Relaxed structures from a DFT study of Sc at the Σ19 (116)[1-10] symmetric tilt grain boundary in bcc Mo

They can include metastable forms and reference structures, such as a clean host or a free molecule. Learned potentials proposed many of the starting structures, and made any amorphous part.

A slab (Mo107Sc), relaxed in r2SCAN with the first 14 atoms held:
108
Lattice="4.4559 6.867 0 -4.4559 6.867 0 0 0 39.98" pbc="T T F"
Mo -1.113 6.954 18.646
Mo 3.343 6.954 18.646
Mo 1.115 4.88 19.193
Mo 1.115 11.747 19.193
Mo -1.113 2.616 19.312
Mo -1.113 9.483 19.312
Mo 1.115 2.745 20.704
Mo -1.113 4.949 20.741
Mo 1.115 9.612 20.704
Mo -1.113 11.816 20.741
Mo -3.341 7.062 21.288
Mo 1.115 7.062 21.288
Mo -1.113 2.389 22.086
Mo -1.113 9.256 22.086
Mo -1.113 4.172 6.5
Mo -1.113 11.039 6.5
Mo 1.115 1.926 6.999
Mo 1.115 8.793 6.999
Mo -1.113 6.517 7.423
Mo 3.343 6.517 7.423
Mo 1.115 4.427 7.795
Mo 1.115 11.294 7.795
Mo -1.113 2.308 8.275
Mo -1.113 9.175 8.275
Mo -3.341 6.996 8.815
Mo 1.115 6.996 8.815
Mo -1.113 4.836 9.396
Mo -1.113 11.703 9.396
Mo 1.115 2.669 9.897
Mo 1.115 9.536 9.897
Mo -1.113 7.356 10.406
Mo 3.343 7.356 10.406
Mo -3.341 5.184 10.884
Mo 1.115 5.184 10.884
Mo -1.113 3.006 11.395
Mo -1.113 9.873 11.395
Mo -3.341 7.705 11.907
Mo 1.115 7.705 11.907
Mo -1.113 5.544 12.44
Mo 3.343 5.544 12.44
Mo 1.115 3.383 12.953
Mo 1.115 10.25 12.953
Mo -1.113 8.072 13.436
Mo 3.343 8.072 13.436
Mo -3.341 5.914 13.974
Mo 1.115 5.914 13.974
Mo -1.113 3.741 14.469
Mo -1.113 10.608 14.47
Mo -3.341 8.428 14.959
Mo 1.115 8.428 14.959
Mo -1.113 6.263 15.511
Mo 3.343 6.263 15.511
Mo 1.115 4.11 16.023
Mo 1.115 10.977 16.023
Mo -1.113 1.898 16.448
Mo -1.113 8.765 16.448
Mo -3.341 6.626 17.087
Mo 1.115 6.626 17.087
Mo -1.113 4.5 17.547
Mo -1.113 11.368 17.548
Mo 1.115 2.258 17.933
Mo 1.115 9.125 17.933
Mo 1.114 4.638 22.429
Mo 1.116 11.505 22.429
Mo -1.113 6.749 22.877
Mo 3.343 6.748 22.875
Mo 1.114 2.021 23.544
Mo 1.116 8.888 23.544
Mo -1.113 4.236 23.959
Mo -1.113 11.101 23.966
Mo -3.342 6.387 24.461
Mo 1.116 6.387 24.461
Mo -1.113 8.548 25.032
Mo 3.343 8.546 25.037
Mo 1.117 3.865 25.505
Mo 1.114 10.732 25.505
Mo -1.113 6.036 26.008
Mo 3.343 6.035 26.002
Mo -3.339 8.192 26.543
Mo 1.113 8.192 26.543
Mo -1.113 3.501 27.032
Mo -1.113 10.364 27.045
Mo -3.34 5.667 27.541
Mo 1.115 5.667 27.541
Mo -1.113 7.827 28.069
Mo 3.343 7.824 28.08
Mo 1.121 3.132 28.572
Mo 1.108 9.999 28.572
Mo -1.113 5.315 29.096
Mo 3.343 5.301 29.083
Mo -3.348 7.482 29.571
Mo 1.122 7.482 29.571
Mo -1.113 2.801 30.096
Mo -1.113 9.628 30.153
Mo 1.118 4.949 30.581
Mo 1.111 11.816 30.581
Mo -1.113 7.093 31.154
Mo 3.343 7.092 31.157
Mo 1.088 2.428 31.675
Mo 1.142 9.294 31.675
Mo -1.113 4.563 32.192
Mo -1.113 11.436 32.164
Mo -3.359 6.659 32.534
Mo 1.133 6.659 32.534
Mo -1.113 2.111 32.988
Sc -1.113 8.808 33.443
Mo 1.139 4.278 33.462
Mo 1.091 11.145 33.462

A slab (Mo107Sc), relaxed in r2SCAN with the first 14 atoms held:
108
Lattice="4.4559 6.867 0 -4.4559 6.867 0 0 0 39.98" pbc="T T F"
Mo -1.113 6.954 18.646
Mo 3.343 6.954 18.646
Mo 1.115 4.88 19.193
Mo 1.115 11.747 19.193
Mo -1.113 2.616 19.312
Mo -1.113 9.483 19.312
Mo 1.115 2.745 20.704
Mo -1.113 4.949 20.741
Mo 1.115 9.612 20.704
Mo -1.113 11.816 20.741
Mo -3.341 7.062 21.288
Mo 1.115 7.062 21.288
Mo -1.113 2.389 22.086
Mo -1.113 9.256 22.086
Mo -1.113 4.17 6.501
Mo -1.113 11.037 6.501
Mo 1.115 1.925 6.999
Mo 1.115 8.792 6.999
Mo -1.113 6.515 7.424
Mo 3.343 6.515 7.424
Mo 1.115 4.426 7.795
Mo 1.115 11.293 7.796
Mo -1.113 2.307 8.276
Mo -1.113 9.174 8.276
Mo -3.341 6.995 8.816
Mo 1.115 6.995 8.816
Mo -1.113 4.835 9.397
Mo -1.113 11.702 9.397
Mo 1.115 2.668 9.897
Mo 1.115 9.534 9.897
Mo -1.113 7.355 10.406
Mo 3.343 7.355 10.406
Mo -3.341 5.184 10.884
Mo 1.115 5.183 10.884
Mo -1.113 3.005 11.396
Mo -1.113 9.872 11.396
Mo -3.341 7.704 11.907
Mo 1.115 7.704 11.907
Mo -1.113 5.543 12.44
Mo 3.343 5.543 12.44
Mo 1.115 3.382 12.954
Mo 1.115 10.249 12.954
Mo -1.113 8.071 13.436
Mo 3.343 8.071 13.436
Mo -3.341 5.913 13.975
Mo 1.115 5.913 13.975
Mo -1.113 3.74 14.47
Mo -1.113 10.607 14.47
Mo -3.341 8.428 14.959
Mo 1.115 8.428 14.959
Mo -1.113 6.262 15.511
Mo 3.343 6.262 15.511
Mo 1.115 4.109 16.024
Mo 1.115 10.976 16.023
Mo -1.113 1.898 16.449
Mo -1.113 8.765 16.449
Mo -3.341 6.626 17.087
Mo 1.115 6.626 17.088
Mo -1.113 4.499 17.547
Mo -1.113 11.366 17.547
Mo 1.115 2.257 17.934
Mo 1.115 9.124 17.934
Mo 1.115 4.636 22.434
Mo 1.115 11.503 22.433
Mo -1.113 6.749 22.869
Mo 3.344 6.749 22.869
Mo 1.115 2.024 23.546
Mo 1.115 8.889 23.541
Mo -1.114 4.239 23.959
Mo -1.112 11.106 23.959
Mo -3.341 6.389 24.462
Mo 1.115 6.387 24.465
Mo -1.114 8.549 25.034
Mo 3.344 8.549 25.034
Mo 1.115 3.865 25.512
Mo 1.115 10.732 25.514
Mo -1.113 6.039 25.996
Mo 3.343 6.039 25.996
Mo -3.341 8.195 26.548
Mo 1.115 8.198 26.532
Mo -1.111 3.506 27.025
Mo -1.115 10.372 27.025
Mo -3.341 5.665 27.547
Mo 1.115 5.673 27.561
Mo -1.117 7.827 28.075
Mo 3.347 7.827 28.075
Mo 1.115 3.136 28.589
Mo 1.115 9.992 28.586
Mo -1.109 5.314 29.084
Mo 3.339 5.314 29.083
Mo -3.341 7.481 29.585
Mo 1.115 7.483 29.552
Mo -1.115 2.783 30.077
Mo -1.111 9.65 30.077
Mo 1.115 11.822 30.599
Mo 1.115 4.954 30.669
Mo -1.109 7.107 31.158
Mo 3.339 7.107 31.158
Mo 1.115 2.399 31.677
Mo 1.115 9.273 31.69
Mo -1.132 4.551 32.153
Mo -1.094 11.418 32.153
Mo 1.115 6.722 32.495
Mo -3.341 6.628 32.552
Mo -1.062 2.174 32.989
Mo -1.164 9.04 32.989
Mo 1.115 11.088 33.471
Sc 1.115 4.213 33.88

A slab (Mo108Sc), relaxed in r2SCAN with the first 14 atoms held:
109
Lattice="4.4559 6.867 0 -4.4559 6.867 0 0 0 39.98" pbc="T T F"
Mo -1.113 6.954 18.646
Mo 3.343 6.954 18.646
Mo 1.115 4.88 19.193
Mo 1.115 11.747 19.193
Mo -1.113 2.616 19.312
Mo -1.113 9.483 19.312
Mo 1.115 2.745 20.704
Mo -1.113 4.949 20.741
Mo 1.115 9.612 20.704
Mo -1.113 11.816 20.741
Mo -3.341 7.062 21.288
Mo 1.115 7.062 21.288
Mo -1.113 2.389 22.086
Mo -1.113 9.256 22.086
Mo -1.113 4.175 6.501
Mo -1.113 11.042 6.501
Mo 1.115 1.93 7
Mo 1.115 8.797 7
Mo -1.113 6.521 7.424
Mo 3.343 6.521 7.424
Mo 1.115 4.431 7.796
Mo 1.115 11.298 7.796
Mo -1.113 2.312 8.276
Mo -1.113 9.179 8.276
Mo -3.341 7 8.816
Mo 1.115 7 8.816
Mo -1.113 4.84 9.398
Mo -1.113 11.707 9.398
Mo 1.115 2.672 9.898
Mo 1.115 9.539 9.898
Mo -1.113 7.36 10.407
Mo 3.343 7.36 10.407
Mo -3.341 5.188 10.885
Mo 1.115 5.188 10.885
Mo -1.113 3.009 11.396
Mo -1.113 9.876 11.396
Mo -3.341 7.708 11.908
Mo 1.115 7.708 11.908
Mo -1.113 5.547 12.441
Mo 3.343 5.547 12.441
Mo 1.115 3.386 12.954
Mo 1.115 10.253 12.954
Mo -1.113 8.075 13.437
Mo 3.343 8.075 13.437
Mo -3.341 5.916 13.975
Mo 1.115 5.916 13.975
Mo -1.113 3.743 14.47
Mo -1.113 10.61 14.47
Mo -3.341 8.43 14.96
Mo 1.115 8.43 14.96
Mo -1.113 6.265 15.511
Mo 3.343 6.265 15.511
Mo 1.115 4.111 16.024
Mo 1.115 10.978 16.024
Mo -1.113 1.9 16.449
Mo -1.113 8.767 16.448
Mo -3.341 6.627 17.088
Mo 1.115 6.627 17.088
Mo -1.113 4.501 17.547
Mo -1.113 11.368 17.548
Mo 1.115 2.259 17.934
Mo 1.115 9.126 17.934
Mo 1.115 4.637 22.433
Mo 1.115 11.504 22.433
Mo -1.113 6.747 22.875
Mo 3.343 6.747 22.876
Mo 1.115 2.02 23.543
Mo 1.115 8.887 23.543
Mo -1.113 4.236 23.963
Mo -1.113 11.104 23.962
Mo -3.341 6.387 24.461
Mo 1.115 6.387 24.461
Mo -1.113 8.547 25.031
Mo 3.343 8.546 25.034
Mo 1.115 3.867 25.515
Mo 1.115 10.734 25.515
Mo -1.113 6.036 26
Mo 3.343 6.037 26.004
Mo -3.342 8.195 26.546
Mo 1.116 8.195 26.546
Mo -1.113 3.508 27.034
Mo -1.113 10.374 27.03
Mo -3.344 5.666 27.538
Mo 1.117 5.666 27.538
Mo -1.113 7.829 28.073
Mo 3.343 7.83 28.082
Mo 1.116 3.133 28.585
Mo 1.113 10 28.585
Mo -1.113 5.305 29.095
Mo 3.343 5.309 29.101
Mo -3.341 7.485 29.59
Mo 1.115 7.485 29.59
Mo -1.113 2.792 30.094
Mo -1.113 9.662 30.086
Mo 1.111 4.952 30.578
Mo 1.118 11.818 30.578
Mo -1.113 7.117 31.152
Mo 3.343 7.111 31.185
Mo 1.127 2.413 31.689
Mo 1.103 9.28 31.689
Mo -1.113 4.574 32.174
Mo -1.113 11.408 32.175
Mo -3.335 6.697 32.626
Mo 1.108 6.697 32.626
Mo -1.113 2.048 33.005
Mo -1.113 8.821 32.99
Mo 1.085 4.344 33.475
Mo 1.144 11.21 33.475
Sc 3.343 6.371 34.342

A slab (Mo108Sc), relaxed in r2SCAN with the first 14 atoms held:
109
Lattice="4.4559 6.867 0 -4.4559 6.867 0 0 0 39.98" pbc="T T F"
Mo -1.113 6.954 18.646
Mo 3.343 6.954 18.646
Mo 1.115 4.88 19.193
Mo 1.115 11.747 19.193
Mo -1.113 2.616 19.312
Mo -1.113 9.483 19.312
Mo 1.115 2.745 20.704
Mo -1.113 4.949 20.741
Mo 1.115 9.612 20.704
Mo -1.113 11.816 20.741
Mo -3.341 7.062 21.288
Mo 1.115 7.062 21.288
Mo -1.113 2.389 22.086
Mo -1.113 9.256 22.086
Mo -3.667 6.334 5.942
Mo -1.04 3.749 6.475
Mo -1.241 10.883 6.498
Mo 1.057 1.792 6.886
Sc -1.019 6.636 6.953
Mo 1.127 8.999 6.988
Mo 3.313 6.562 7.312
Mo 1.068 4.425 7.82
Mo 1.142 11.389 7.781
Mo -1.101 9.207 8.321
Mo -1.124 2.276 8.363
Mo -3.337 7.006 8.862
Mo 1.136 7.009 8.871
Mo -1.114 4.826 9.368
Mo -1.114 11.688 9.371
Mo 1.123 2.646 9.887
Mo 1.101 9.541 9.927
Mo -1.097 7.332 10.344
Mo 3.331 7.342 10.401
Mo -3.339 5.183 10.887
Mo 1.114 5.183 10.892
Mo -1.112 3.019 11.399
Mo -1.113 9.876 11.408
Mo -3.339 7.71 11.932
Mo 1.111 7.721 11.928
Mo 3.339 5.548 12.426
Mo -1.112 5.554 12.431
Mo 1.113 3.385 12.944
Mo 1.114 10.262 12.959
Mo -1.113 8.069 13.424
Mo 3.341 8.069 13.438
Mo -3.339 5.915 13.981
Mo 1.111 5.913 13.982
Mo -1.113 3.74 14.467
Mo -1.114 10.607 14.472
Mo -3.34 8.433 14.971
Mo 1.114 8.431 14.97
Mo -1.115 6.266 15.509
Mo 3.342 6.266 15.506
Mo 1.114 4.113 16.023
Mo 1.114 10.979 16.028
Mo -1.112 1.901 16.447
Mo -1.115 8.766 16.445
Mo -3.342 6.627 17.089
Mo 1.115 6.627 17.091
Mo -1.113 4.501 17.547
Mo -1.113 11.368 17.549
Mo 1.115 2.259 17.938
Mo 1.115 9.124 17.938
Mo 1.115 4.636 22.432
Mo 1.115 11.503 22.432
Mo -1.113 6.748 22.875
Mo 3.343 6.748 22.875
Mo 1.115 2.021 23.544
Mo 1.115 8.888 23.544
Mo -1.113 4.238 23.96
Mo -1.113 11.104 23.96
Mo -3.341 6.387 24.46
Mo 1.115 6.387 24.46
Mo -1.113 8.546 25.033
Mo 3.343 8.546 25.034
Mo 1.115 3.864 25.512
Mo 1.115 10.731 25.512
Mo -1.113 6.036 26.004
Mo 3.343 6.036 26.004
Mo -3.341 8.194 26.545
Mo 1.115 8.194 26.546
Mo -1.113 3.506 27.028
Mo -1.113 10.373 27.028
Mo -3.341 5.668 27.539
Mo 1.115 5.668 27.539
Mo -1.113 7.827 28.076
Mo 3.343 7.827 28.076
Mo 1.115 3.129 28.585
Mo 1.115 9.996 28.585
Mo -1.113 5.307 29.096
Mo 3.343 5.307 29.096
Mo -3.341 7.479 29.575
Mo 1.115 7.479 29.575
Mo -1.113 2.791 30.084
Mo -1.113 9.658 30.084
Mo 1.115 4.958 30.584
Mo 1.115 11.825 30.584
Mo -1.113 7.117 31.166
Mo 3.343 7.117 31.166
Mo 1.115 2.43 31.706
Mo 1.115 9.297 31.706
Mo -1.113 4.549 32.185
Mo -1.113 11.416 32.185
Mo -3.341 6.638 32.557
Mo 1.115 6.638 32.557
Mo -1.113 2.055 32.983
Mo -1.113 8.922 32.983
Mo 1.115 4.292 33.48
Mo 1.115 11.159 33.48
